First-principles data

When a (100)-oriented Fe₂Pt₃ surface in Fdd2 (9.2 Å thick layer) is calculated with r²SCAN, the γ_surf is 1.54 J/m2.
We ran PET-OMat-S+D3(BJ) (machine-learned potential) on Sr₃Mg₂Cu₂As₄ in P-3m1 and found that its enthalpy of formation is -0.86 eV per atom.
When Zn₆TeSe₅ in C2 is calculated with SevenNet-l3i5 (machine-learned potential), the incompressibility is 61 GPa.
When Sc₄AuSeS₂ in P2/m is calculated with GGA-PBEsol, the mean density of states in a window of roughly ±0.4 eV centred on EF is 0.585 states/eV per atom.
When a Ti-on-Sc substitution (Ti(Sc)) in ScTaCo₂Bi₂ in Pmn2₁ (1 out of 4) is calculated with r²SCAN, the computed largest Eg near the Fermi energy is 0.952 eV and the computed ε(lowest unoccupied) − ε(highest occupied) is 0.000 eV.
When a Pb-on-Zr substitution (Pb(Zr)) (14-fold site) in Zr₃AlN in Cmcm (dopant: Pb, 16.7%) is calculated with r²SCAN, the mean density of states in a window of roughly ±0.4 eV centred on EF is 0.551 states/eV per atom.
We ran r²SCAN+SOC on an As-on-Pd substitution (As(Pd)) in A15 V₃Pd in Pm-3n (dopant: As, 25%) and found that its mean density of states in a window of roughly ±0.4 eV centred on EF is 0.963 states/eV per atom.
When AgInTeSe in I2₁2₁2₁ is calculated with HSE, the computed Eg is 0.98 eV.
When a neutral W-site vacancy (V(W)) (site 3 of 3) in NbW₃S₆Se₂ in P3m1 (48-atom supercell, referenced to the pure elements) is calculated with MACE-MPA-0 (machine-learned potential) (remark: doubtful: it includes the strain energy of another functional's geometry), the ΔEf is 3.50 eV.
We ran r²SCAN+D3(BJ) on a (100)-oriented CaZn₃Al surface in I4mm (6.2 Å thick layer) and found that its mean density of states in a window of roughly ±0.2 eV centred on EF is 0.588 states/eV per atom.
When TaRh in P4/nmm is calculated with HSE, the computed Eg is 0.00 eV. Measurements on TaRh (phase not stated) find a band gap of 0 eV (a metal, no gap).
When Cu₂NbVO₆ in R3 is calculated with PET-OMat-S+D3(BJ) (machine-learned potential), the max. Γ phonon freq. (computed cell) is 695.7 cm-1.